Computed values

Crystal	System	Functional	Remark	Result
O on N's site beside O on N's site in free-standing monolayer h-BN	-	HSE06	a charge is only barely stable; such values missed their lab check	acceptor level (1−/0) above Ev 5.53 eV; ε(0/-1) − E_vac -1.04 eV
bixbyite Y2O3	F–vacancy complex (F_O–V_O), charge 0, spin 1/2, about C1 symmetry, nucleus: Y with 5 O at 2.27 to 2.32 Å, 4.05 Å from the atom with the most spin	PBEsol on HSE06 geometries	-	Voronoi atomic spin population ρ 0.093 electrons
amorphous indium-zinc oxide (5:1 In:Zn)	O atom (neighbours In at 2.16 Å (which has 6 O), In at 2.16 Å (6 O), In at 2.18 Å (6 O)), defect-free, quenched sample 5, 1 eV broadening, energy scale calibrated to ZnO's measured peak	r²SCAN with half a core hole	such values missed their lab check; a learned potential made the glass	O K-edge absorption threshold (taken at a cross-section of 0.25 Mb) 530.59 eV; centroid energy of the O K-edge absorption spectrum between 528 and 548 eV 538.01 eV; O K-edge XANES peak energy (peak 1 of 3) 532.6 eV; energy of the 2nd of 3 peaks in the O K-edge XANES 537.1 eV; E_peak (O K-edge absorption, peak 3 of 3) 543.0 eV
GaP	Si–Te complex (Si_Ga–Te_P), in its lowest form at each charge	HSE06	the pair may not be bound; not checked against measurements	transition level (0/2+) above Ev 1.48 eV; pressure coefficient of ε(+2/0) − EV -8 meV/GPa; d(EC − ET)/dp, +2/0 level -12 meV/GPa